First-principles data

WC (P6̄m2, #187), solute Rh atoms, rich limits from the elemental reference phases or the onset of spontaneous vacancy formation, neglecting secondary compound phases
functional: r2SCAN meta-GGA
remark: this method missed its lab check; this route is in doubt
activation energy for C-vacancy-mediated diffusion at equilibrium under W-rich conditions, referenced to the most stable site: 9.83 eV
C-rich equilibrium activation enthalpy of diffusion via V_C, with its most stable site as the zero of energy: 11.22 eV